Calculations on Cu3Sn4 [C2/m, monoclinic] with r²SCAN yield a PDOS(E_F) of copper 3d orbitals per eV per atom of Cu of 0.094, a PDOS(E_F) of tin 5s orbitals per eV per atom of Sn of 0.10 and a PDOS(E_F) of tin 5p orbitals per eV per atom of Sn of 0.34.
Calculations on Fe2RhGa [F-43m, cubic] with r²SCAN yield a Fe–Fe nearest-neighbor distance of 2.55 Å, a nearest-neighbour Fe–Ga distance of 2.55 Å and a nearest-neighbour Fe–Rh distance of 2.55 Å.
With r²SCAN shifted to the HSE06 gap, we obtain for Ba2ZrSnO6 [Fm-3m, cubic] a direct absorption edge (α = 10 μm⁻¹) of 6.63 eV, an α at 589 nm (direct transitions only) of 0.00 per μm and a η_max of an ideal 0.5 μm thick solar cell (direct transitions only) of 0.0 %.
With r²SCAN+U, we obtain for CaNi3CoO8 [R-3m, rhombohedral] a mass per unit volume of 4.49 g/cm^3.